{"compound": "cubic Sc12Fe6Sn", "space_group": "#204", "system": "V_Sn^0, Sn-rich", "method": "r²SCAN", "defect formation enthalpy ΔHf [eV]": 4.11}
{"compound": "monoclinic CuGaTeS(010) surface", "space_group": "#9", "system": "Cu-terminated, with TeS beneath", "method": "r²SCAN", "surface energy [J/m^2]": 0.42}
{"compound": "tetragonal SrRu2SiP(101) surface", "space_group": "#107", "system": "terminated by a half layer of Sr, with Ru and Si beneath", "method": "r²SCAN", "WF [eV]": 2.96}
{"compound": "AlN", "space_group": "P63mc", "system": "Pt migration by the interstitial mechanism, wurtzite, charge 0", "method": "HSE", "migration barrier within the (0 0 1) plane [eV]": 1.27}
{"compound": "orthorhombic NH4CsF2", "space_group": "#62", "system": "Cs_i", "method": "HSE", "(+1/0) CTL above the VBM [eV]": 7.60, "(+1/0) CTL below the CBM [eV]": 0.12}
{"compound": "rock-salt ScN(210) surface", "system": "ScN-terminated, with ScN beneath", "method": "r²SCAN", "surface energy [J/m^2]": 2.12}
{"compound": "trigonal Bi4In2S9", "space_group": "#165", "system": "S_In", "method": "HSE", "(+1/-1) CTL above the VBM [eV]": 0.58, "(+1/-1) CTL below the CBM [eV]": 0.68}
{"compound": "orthorhombic KAuSe", "space_group": "#63", "system": "As_Se, defect formation energy minimized over growth conditions", "method": "r2SCAN+rVV10 with HSE06 band edges", "defect formation energy at the valence band maximum (q = +1) [eV]": 1.04, "defect formation energy at the valence band maximum (q = 0) [eV]": 1.08, "defect formation energy at the valence band maximum (q = -1) [eV]": 2.48}
{"compound": "tetragonal ZnSnP2(001) surface", "space_group": "#115", "system": "terminated by a half layer of Zn, with P beneath", "method": "r²SCAN", "isotropic part of the surface stress tensor (positive for tension) [N/m]": 0.1}
{"compound": "orthorhombic MgSiAsP", "space_group": "#24", "system": "V_As, defect formation energy minimized over growth conditions", "method": "r2SCAN with HSE06 band edges", "defect formation energy at mid-gap [eV]": 2.79}
{"compound": "MgSO4·H2O", "space_group": "C2/c", "system": "Li on Mg's site, in the growth that favours it most", "method": "r2SCAN with HSE06 band edges", "remark": "further charges may be stable", "defect formation energy at mid-gap [eV]": -0.79}
{"compound": "Cu2ZnSiTeS3", "space_group": "Cm", "system": "Al on Zn's site, in the growth that favours it most", "method": "r2SCAN with HSE06 band edges", "remark": "further charges may be stable", "defect formation energy at the valence band maximum (q = +1) [eV]": 0.14, "defect formation energy at the valence band maximum (q = 0) [eV]": 1.67, "defect formation energy at the valence band maximum (q = -1) [eV]": 3.05}
{"compound": "cubic Li2MgSi", "space_group": "#215", "system": "small electron polaron", "method": "r²SCAN", "remark": "no self-trapped carrier was found", "trapping energy [eV]": 0.00}
{"compound": "HfO2", "space_group": "Pca21", "system": "Mg on Hf's site next to Sr on Hf's site", "method": "HSE", "remark": "the host may rearrange around Mg_Hf–Sr_Hf(0); the host may rearrange around Mg_Hf(0)", "complex binding energy (Mg_Hf^0 + Sr_Hf^0 -> (Mg_Hf-Sr_Hf)^0, > 0 is attractive) [eV]": 1.86}
{"compound": "monoclinic YSc3O6(30-1) surface", "space_group": "#11", "system": "terminated by 2 O, with O beneath, from the bulk band edges", "method": "r²SCAN", "ionization potential (IP) [eV]": 6.66}
{"compound": "monoclinic ordered Hf0.5Zr0.5O2", "space_group": "#7", "system": "(Ga_Hf–Ga_Hf) defect complex, compositionally ordered alloy", "method": "HSE", "remark": "the host may rearrange around Ga_Hf–Ga_Hf(+1); a lower state of Ga_Hf–Ga_Hf(+1) may be missing; the host may rearrange around Ga_Hf–Ga_Hf(0)", "(+1/0) CTL above the VBM [eV]": 0.62, "(+1/0) CTL below the CBM [eV]": 4.97}
{"compound": "monoclinic GeTe2(001) surface", "space_group": "#15", "system": "Te-terminated, with Te beneath", "method": "r2SCAN+rVV10", "WF [eV]": 5.16}
{"compound": "monoclinic Ca4Al2Si2O11", "space_group": "#5", "system": "self-trapped hole (STH)", "method": "r²SCAN", "trapping energy [eV]": 0.83, "energy level above the valence band maximum [eV]": 2.03, "distortion energy E_dist [eV]": 1.20}
{"compound": "monoclinic Cs2Ba3Cu2Sb2S10", "space_group": "#12", "system": "F_S, Wyckoff 8j, (x, y, z) = (0.17, 0.26, 0.23), defect E_f minimized over growth conditions", "method": "r2SCAN+rVV10 with HSE06 band edges", "defect formation energy at the valence band maximum (q = +1) [eV]": 0.56, "defect formation energy at the valence band maximum (q = -1) [eV]": 2.28, "defect formation energy at the valence band maximum (q = -2) [eV]": 3.87, "defect formation energy at the valence band maximum (q = -3) [eV]": 5.59}
{"compound": "β-Si3N4", "space_group": "#176", "system": "(C_Si–C_N) defect complex", "method": "r²SCAN", "metastable (-1/-2) CTL above the VBM [eV]": 4.17, "metastable (-2/-3) CTL above the VBM [eV]": 3.96}
{"compound": "cubic BaSrMnWO6(111) surface", "space_group": "#216", "system": "terminated by a half layer of Mn, with SrO3 beneath, from the bulk band edges", "method": "r2SCAN+U", "electron affinity [eV]": 1.35}
{"compound": "MgGeAs2", "space_group": "I-42d", "system": "As vacancy, in the growth that favours it most", "method": "r2SCAN with HSE06 band edges", "defect formation energy at the valence band maximum (q = +3) [eV]": 2.18, "defect formation energy at the valence band maximum (q = +2) [eV]": 2.08, "defect formation energy at the valence band maximum (q = +1) [eV]": 1.96, "defect formation energy at the valence band maximum (q = 0) [eV]": 2.31, "defect formation energy at the valence band maximum (q = -1) [eV]": 2.88, "defect formation energy at the valence band maximum (q = -2) [eV]": 4.64}
{"compound": "Mg(VxAl1−x)2O4 (x = 0.25)", "space_group": "#141", "system": "randomly substituted solid solution", "method": "HSE", "calculated energy gap [eV]": 3.21}
{"compound": "monoclinic Sr4AlNbO8", "space_group": "#14", "system": "V_Sr, atomic position 4e: 0.36, 0.72, 0.79", "method": "r2SCAN with HSE06 band edges", "remark": "further charges may be stable", "spectral width of the emission at T = 300 K (e⁻ capture, initial q = -1) [eV]": 0.67}
{"compound": "monoclinic Ba20Ga5Ir7O44", "space_group": "#6", "system": "V_O^0, lattice site 1a (0.01 0 0.58), μ_O at the O-rich limit", "method": "r²SCAN", "formation energy of the unrelaxed defect [eV]": 4.30}
{"compound": "Ge1.889Si1.111N4", "space_group": "#176", "system": "randomly substituted solid solution", "method": "r²SCAN", "mixing energy [meV atom⁻¹]": 6.4, "interaction parameter Ω [eV per shared site]": 0.064, "density [g/cm^3]": 4.60, "departure of the cell volume from Vegard's law (positive if larger) [%]": -0.2}
{"compound": "tetragonal Nb5Ge3(110) surface", "system": "terminated by a half layer of Ge, with 2 Nb beneath", "method": "r²SCAN", "WF [eV]": 4.49}
{"compound": "tetragonal NaLi3SiO4", "space_group": "#88", "system": "Fe_Li, at (0.0, 0.39, 0.32), Wyckoff 16f", "method": "r2SCAN with HSE06 band edges", "zero-phonon energy for electron capture at a centre of charge +2 [eV]": 4.42, "Franck–Condon shift for electron capture at charge +2 [eV]": 1.33, "mean phonon energy ħω for electron capture at q = +2 [meV]": 77, "lower bound on the HR factor for electron capture at charge +2": 17.3, "classical barrier for electron capture by multiphonon emission at a center of charge +2 [eV]": 1.80, "luminescence band maximum for radiative capture of an electron by the defect with charge +2 [eV]": 3.09}
{"compound": "hexagonal Sr2Pt3In4(21-30) surface", "space_group": "#189", "system": "Sr-terminated, with SrIn beneath", "method": "r²SCAN", "WF [eV]": 3.12}
{"compound": "orthorhombic YSi3N5", "space_group": "#19", "method": "r2SCAN with HSE06 band edges", "Fermi-level limit for hole doping measured upward from the top of the valence band [eV]": 0.85, "depth of the n-type pinning level below EC [eV]": 0.97}
{"compound": "zinc-blende CdTe", "space_group": "F-43m", "system": "Na on Cd's site next to P on Te's site", "method": "HSE", "complex binding energy (Na_Cd^-1 + P_Te^-1 + h⁺ -> (Na_Cd-P_Te)^-1, > 0 is attractive) [eV]": 0.41, "complex binding energy (Na_Cd^-1 + P_Te^-1 -> (Na_Cd-P_Te)^-2, > 0 is attractive) [eV]": -0.67}
{"compound": "trigonal CaCd2P2(0001) surface", "space_group": "#164", "system": "Cd-terminated, with P beneath, from the bulk band edges", "method": "HSE", "ionization potential (IP) [eV]": 4.23}